Simulation summary

diamond cubic Si [Fd-3m], Pt on Si's site next to interstitial Si, net spin 1 μB at charge +1 and 0 μB at charge 0 / HSE06 + one-dimensional multiphonon theory (remark: it has rearranged away from the named sites; from an extrapolated curve; near or past the s-wave limit, so it only shows fast capture; such values missed their lab check badly, and real capture can be far faster) / direct multiphonon hole capture cross-section at 150 K, charge state 0 3.1e-14 cm²
the aqueous oxidation of the Ge-Ge bond of Ge(OGeH3)3-GeH3 (a cluster model of germanium under its native oxide) by H2O2, 3 further explicit waters, etchant at 1 mol/L, multistep oxidation / ωB97M-V/C-PCM//B3LYP-D4 (remark: this method missed its lab check; ωB97M-V's barriers for Ge and SiGe are far above those from measured etch rates) / maximum Gibbs energy rise from the reactants or any minimum to a later transition state at 25 °C 120.9 kJ mol⁻¹ / lg(k/s⁻¹) per bond from Eyring theory at 25 °C and c(etchant) = 1 mol/L -8.4
bond scission of adsorbed BF2 that gives BF* and F* on iridium (100) / harmonic transition-state theory on optB88-vdW//rev-vdW-DF2 (remark: the same calculation in rev-vdW-DF2 missed its lab check on barriers) / log10 kf(200 °C) in s⁻¹ 3.6 / log10 kf(300 °C) in s⁻¹ 5.0 / log10 kf(400 °C) in s⁻¹ 6.1 / log10(k_rev/s⁻¹) at 300 °C, per site at unit coverages 8.2
reaction Cu(hfac)(vtms)* → Cu(CF3C(O)CC(CF3)O)(vtms)* + H* on Al/Cu-terminated θ-CuAl2(101), hfac: hexafluoroacetylacetonate, vtms: vinyltrimethylsilane, SiC5H12 / rev-vdW-DF2 (remark: this method puts whole depositions too far uphill; a bond is so stretched that an adsorbate may be little more than its pieces) / energy of reaction with all species adsorbed separately 0.15 eV
adsorbate-free amorphous InGaZnO4, one impact of a neutral 25 eV Ar atom, incidence along the surface normal, lateral distance 0.86 Å to the O atom 2.0 Å below the top and 1.02 Å to the Zn atom 2.0 Å below the top, slab temperature 0 K, at peak projectile force / r2SCAN+rVV10 on r2SCAN geometries (remark: not checked against measurements; one trajectory, not a mean; a learned potential made the glass) / potential energy relative to the slab at rest and the projectile at infinity 14.06 eV
loss of one O atom from adsorbed MoO2 to the surface, forming MoO* and O*, on Si-terminated Mo5Si3(110) / harmonic transition-state theory on rev-vdW-DF2 (remark: this method missed its lab check on barriers; the saddle has no imaginary mode on a rigid slab) / log10 kf(200 °C) in s⁻¹ 9.1 / log10 kf(300 °C) in s⁻¹ 9.7 / log10 kf(400 °C) in s⁻¹ 10.2 / log10(k_rev/s⁻¹) at 300 °C, per site at unit coverages 8.1
tetragonal HfO2 [P42/nmc, #137], Y substituting for Hf (YHf) / DD-RSH-CAM (remark: set by a bond between the host's own atoms, which hardly bind the guest; this method missed its lab check) / (+1/−1) level relative to the valence band maximum 2.14 eV / (+1/−1) level's depth below the conduction band minimum 5.21 eV
GaP, I substituting for P (IP) / r2SCAN with HSE06 band edges (remark: a charge may not be stable; such peaks were too low in GaN) / PL band maximum ħω_max for radiative capture of a VBM hole in charge state +1 1.29 eV
uncovered (110) face of tungsten, N atom (bonded to 2 C and Zr, and to W of the surface; one of 2 alike) of intact adsorbed ZrCp(NMe2)3, surface coverage 0.88 nm⁻² / PBEsol ΔSCF on r2SCAN+rVV10 geometries (remark: its lab check passed, but had no case like this; partly dissociated, with a bond stretched by over 18%) / BE(N 1s) relative to the Fermi edge with single-line experimental calibration 398.85 eV
zinc-blende SiGe [F-43m, #216], Mn substituting for Si (MnSi), an ordered alloy, charge -2, spin 5/2, about Td symmetry, nucleus: Si with 4 Ge at 2.39 to 2.40 Å, 7.88 Å from the atom with the most spin, mean of 12 alike / hybrid DFT (HSE06) (remark: the isotropic part lacks core polarization) / smallest-magnitude principal value of the ²⁹Si hyperfine tensor -0.40 MHz / middle principal silicon-29 HFC value by magnitude -0.43 MHz / ²⁹Si A-tensor eigenvalue of greatest magnitude -0.72 MHz
reactant complex (RC) of the oxidative addition RuH2(PF3)3(g) + SiH2Cl2(g) → RuH3(SiHCl2)(PF3)3(g), multiplicity: singlet / ωB97X-D3(BJ) / distance between the Si and H atoms whose bond is broken in the reaction 1.47 Å / Mayer bond order for the silicon–hydrogen bond that undergoes cleavage in the reaction 0.95 / d(Ru–Si) for the bond formed by the reaction 3.35 Å / Mayer bond order of the Ru–Si bond formed in the reaction 0.07 / d(Ru–H) for the bond formed by the reaction 3.50 Å / Mayer bond order of the Ru–H bond formed in the reaction 0.00
interstitial B atom at the Σ5 (310)[001] symmetric tilt boundary of fluorite-structured CoSi2, one segregated atom for every 0.89 nm² of boundary / DFT-PBEsol (remark: not checked against measurements; it's nearly two separate defects in one place) / segregation energy from its most stable form, which pushes one Co off its site into an interstice, in bulk CoSi2 (negative if bound) (most stable site) -0.88 eV
cubic CaF2, interstitial Au atom (Au_i) / DD-RSH-CAM (remark: a lower state may be missing; the guest may have taken a host atom's site; a further charge may be stable; the carriers may be the host's own; a charge may not be stable; this method missed its lab check) / q_max (stable charge states) 3 e
reaction Ti(Cp)* → Ti* + (Cp)* on Si/Ti-terminated Ti5Si3(0001) / rev-vdW-DF2 (remark: this method missed its lab check) / energy barrier for the surface reaction from the adsorbed initial state 1.30 eV
gas-phase reaction GeCl(OH)3 + H2O → Ge(OH)4 + HCl / PW6B95-D3(BJ)//ωB97X-D3(BJ) / reaction enthalpy ΔHr (298 K) 26.4 kJ mol⁻¹
a Ge dangling bond (backed by three Si) near the interface of SiO2 on relaxed Si0.75Ge0.25(001), 0.5 Å into the Si0.75Ge0.25 from interface 2, total charge 0, reaction: Ge• + NH3 → Ge-NH2 + H / r2SCAN+rVV10 (remark: one path at one site in one model; the bonds that change differ from those named; the released atom ends up bonded, not free; the products have a lower arrangement; not checked against measurements) / energy of the reaction-path end point relative to the neutral dangling bond and NH3 at infinite separation 0.95 eV
a Ga vacancy near the interface of HfO2 on GaN(0001), 6.1 Å into the GaN from interface 1, the Ga face, (0001), of GaN against HfO2, at a site bonded to 4 N, Fermi level at the VBM of GaN, against α-Ga / HISS (remark: one site in one model; a broken-symmetry spin state; a hybrid's energy for a metal is a doubtful reference; not checked against measurements) / ΔHf (q = +1) 6.70 eV
3C-SiC [F-43m], Mo on Si's site, 3C polytype, charge 0, spin 1, about Td symmetry, nucleus: Mo with 4 C at 2.03 Å, part of the defect and with the most spin / DD-PBE0 on HSE06 geometries / site spin magnetisation (Voronoi-cell integration) 1.531 electrons
(110) surface of molybdenum, initially bare, with 7.2 hydrogen atoms added per square nanometer, recoil ejection of H from the surface, PKA: outermost H with 3 H–Mo bonds to the surface, E_PKA = 3.318 eV, direction: outward normal, cell: 0.84 nm², temperature: 0 K, one trajectory / r2SCAN molecular dynamics / normal kinetic energy of the H atom at 2.19 fs 2.81 eV / normal kinetic energy of the H atom at 4.73 fs 1.79 eV / normal kinetic energy of the H atom at 7.45 fs 0.96 eV / normal kinetic energy of the H atom at 12.22 fs 0.40 eV / normal kinetic energy of the H atom at 19.29 fs 0.19 eV
Zn/Ge co-doped rocksalt GaN with 8.33% Zn and 8.33% Ge on the cation sites, fully relaxed, single Ga40Zn4Ge4N48 SQS / HSE06 on r2SCAN+rVV10 geometries (remark: this method missed its lab check) / calculated Eg (counting any defect levels) 1.64 eV
low quartz (SiO2), Mg-Ge pair (MgSi–GeSi), charge -1, spin 1/2, about C1 symmetry, nucleus: O with 1 Si at 1.61 Å and 1 Mg at 1.92 Å, 2.57 Å from the atom with the most spin / hybrid DFT (HSE06) (remark: HSE06, which gave the structure, may spread the hole too far) / a_iso(¹⁷O) -43.2 MHz / ¹⁷O dipolar hyperfine coupling T (A∥ = a_iso + 2T) -61.3 MHz / ¹⁷O quadrupole coupling constant -5.96 MHz / EFG asymmetry parameter η 0.85 / site spin magnetisation (Voronoi-cell integration) 0.388 electrons / PAW-sphere s spin population of the atom 0.008 electrons
single Ti adatom, θ-TaN(0001) with full NH coverage in place of the next N / r2SCAN+rVV10 (remark: this method missed its lab check on barriers; it has partly or wholly broken a bond of the surface; the program warned about an electronic state; the slab's magnetism may be an artefact; an idealized termination) / ΔE_hop, easy direction 1.754 eV
gaseous BH(iPr)2, name: diisopropylborane / binary-encounter-Bethe (BEB) theory on Hartree-Fock orbitals with an ωB97M-V threshold (remark: this method missed its lab check) / total electron-impact ionization cross section at the peak 18.4 Å²
ligand-exchange reaction (cod)PtH(CH3) + AlH3 → (cod)PtH2 + AlH2(CH3) in the gas phase, cod: 1,5-cyclooctadiene / ωB97X-D3(BJ) / length of the reacting Pt–C bond in the first reactant 2.06 Å / Pt–C Mayer bond order in the first reactant (reacting bond) 0.91 / Hirshfeld charge of Pt in the first reactant 0.27 e / second reactant's reacting Al–H bond length 1.59 Å / Al–H Mayer bond order in the second reactant (reacting bond) 0.95 / Hirshfeld atomic charge q(Al) in the second reactant 0.49 e